crystal  symmetry  system  functional  remark  result
TaP  I41md  free-standing 1.24 nm diameter [110] nanowire, 36 atoms per repeat, as Ta18P18  DFT (r2SCAN)  this method missed its lab check on elements' work functions; partly reconstructed from the ideal cut  Φ 4.45 eV
the reaction Rh(Me-amd)(CO)2* → Rh(CO)2* + Me-amd* on Rh(111)  -  Me-amd: N,N'-dimethylacetamidinate  harmonic transition-state theory on RPBE//rev-vdW-DF2  -  log10 kf(200 °C) in s⁻¹ 8.5; log10 kf(300 °C) in s⁻¹ 9.2; log10 kf(400 °C) in s⁻¹ 9.6; log10 of the site-normalized backward rate constant in s⁻¹ at unit coverages, 300 °C 6.2; log₁₀ of the surface reaction probability per collision from the gas phase at 300 °C -2.9
excess nitrogen atom in a-TaN  -  average over structural realizations, tunnelling omitted  PBEsol + harmonic transition-state theory on rescaled r2SCAN geometries and vibrations  not checked against measurements; the glass itself settled at a site, which makes this unsure; a most stable site has a host atom moved to another place, and a lower one may have been missed; exchange with the host's own atoms wasn't searched, and may be easier; for H in metallic glasses such barriers are mostly above the measured ones; a learned potential made the glass; may be off by several orders of magnitude  base-10 logarithm of the diffusivity in m²/s at 25 °C -61.0; base-10 logarithm of the diffusivity in m²/s at 100 °C -50.0; base-10 logarithm of the diffusivity in m²/s at 400 °C -30.6
bare α-Al2O3(0001)  -  surface Al atom (bonded to 3 O, and to O of the adsorbate; 0.3 Å above the adsorbate-free surface's top heavy atom) beside reacted hexafluoroacetylacetone (enol) (split into C5HF6O2 (on Al) and H (on O)), coverage 0.73 per nm²  r2SCAN on r2SCAN+rVV10 geometries  other products may be lower  Bader charge on Al in the ground state 2.48 e; Al Bader charge (core-hole state, incl. hole charge) 2.95 e
Si(100)-(2×1), with one NH2 and one H on each dimer, and every NH2 on the same side of the row  -  band of the symmetric Mo-O stretch of O bonded to Mo (one mode per cell) at the reacting site after the step N-H* + MoO2Cl2 → N-MoO2Cl* + HCl, 1.2 nm² cell  r2SCAN+rVV10  the product may have lower forms  harmonic vibrational frequency 999 cm-1; ν̃_harm with H replaced by ²H 999 cm-1
NMe3 adsorbed on bare NiSi(010), in the setting Pnma, whose b is the shortest axis  -  coverage 0.89 per nm², intact  r2SCAN+rVV10  the thin slab distorts  d_min(N_ads-Si_surf) 2.05 angstrom; largest C-N bond length change upon adsorption 0.035 angstrom; largest C-H bond length change upon adsorption -0.013 angstrom
SiH₃N(CH₃)₂/CoSi₂(111) (Si-terminated)  -  -  detailed balance with unit sticking on r2SCAN+rVV10//rev-vdW-DF2  the same calculation in rev-vdW-DF2 missed its lab check on binding energies  common logarithm of the desorption rate coefficient k_des in s⁻¹ at 200 °C 6.9; common logarithm of the desorption rate coefficient k_des in s⁻¹ at 300 °C 8.8; common logarithm of the desorption rate coefficient k_des in s⁻¹ at 400 °C 10.1
layer of adsorbed CH₃C on the Si-terminated IrSi(011) slab (axes labelled so that b < a < c)  -  cell cross-section 1.57 nm^2  RPBE//rev-vdW-DF2  not checked against measurements  average formation energy per adsorbed species at 0.6 per square nanometre, relative to CH₄ and H₂ in the gas phase 2.69 eV; average formation energy per adsorbed species at 2.5 per square nanometre, relative to CH₄ and H₂ in the gas phase 2.88 eV
titanium nitride  Fm3̄m, cubic  unsupported nanowire of diameter 0.79 nm with its axis along [111], made, Ti₁₉N₁₉ per period, 38 atoms in total  PBEsol on rescaled r2SCAN geometries  -  Fermi-level DOS per atom 0.898 states/(eV atom)
monoclinic HfO2  P21/c  Co on Hf's site, net spin 3 μB at charge +2 and 2 μB at charge +1, in a metastable form at charge +2  HISS  the same atoms are lower as another defect; the spin is unsure  configuration-coordinate difference ΔQ between the q = +2 and q = +1 equilibrium geometries 3.56 amu^½ Å; peak atomic displacement for the +2/+1 charge-state pair 0.17 angstrom
H at the coincidence interface of Ir(111) with bcc Ta(110)  -  most stable site, one solute atom per 0.77 nm², matched at 6:5 surface cells, rotated by 19.5°, Ta strained by 0.8% and -1.3%  DFT (r2SCAN)  an idealized interface, with no sites tried inside the Ta  nearest Ta neighbor distance of the H solute 1.92 angstrom; Bader charge of the hydrogen solute -0.72 e; H solute Voronoi volume 10.4 Å3
WC-type molybdenum monocarbide  -  -  r2SCAN+rVV10//rev-vdW-DF2  not checked against measurements  temperature-dependent free energy of formation evaluated at 200 °C in the harmonic approximation -0.196 eV atom⁻¹; temperature-dependent free energy of formation evaluated at 300 °C in the harmonic approximation -0.194 eV atom⁻¹; temperature-dependent free energy of formation evaluated at 400 °C in the harmonic approximation -0.191 eV atom⁻¹
free-standing monolayer antimonene (buckled honeycomb)  -  -  G0W0@r2SCAN  -  computed energy band gap 2.48 eV
lone antimony adatom on suspended monolayer 1H-MoS₂ with one Mo vacancy and its entire first S coordination shell of six atoms also vacant  -  -  HSE06+rVV10 on r2SCAN+rVV10 geometries  the same calculation in r2SCAN+rVV10 missed its lab check; the empty opening is metastable  maximum binding energy over all sites, relative to the free atom (positive = bound) 7.09 eV; energy at the most stable site relative to an adatom on the pristine sheet -6.79 eV
4H-silicon carbide  -  O_C, 4H polytype, charge +1, spin 1/2, on the hexagonal site of C, about Cs symmetry, nucleus: Si with 4 C at 1.87 to 1.89 Å, 2.89 Å from the atom with the most spin  r2SCAN on HSE06 geometries  the isotropic part lacks core polarization  A_iso(²⁹Si) -23.5 MHz; anisotropic HF interaction constant b for ²⁹Si (defined by A∥ = a + 2b) -2.08 MHz
a-In-Ga-O (cation ratio In:Ga = 1:1)  -  O atom (neighbours In at 2.10 Å (which has 5 O), In at 2.22 Å (6 O), In at 2.30 Å (5 O), In at 2.35 Å (6 O); 2.99 Å from the defect) at an O vacancy holding one H (charge +1; as H on metal; the missing O was bonded to 2 In and 1 Ga; nearest metals In at 1.8 Å, In at 2.0 Å, Ga at 2.8 Å, In at 3.6 Å and Ga at 3.7 Å)  HSE06 on r2SCAN geometries  such values missed their lab check; a learned potential made the glass; includes a lasting rearrangement of the glass  ¹⁷O quadrupole coupling constant (C_Q) 1.84 MHz; quadrupole asymmetry parameter η 0.69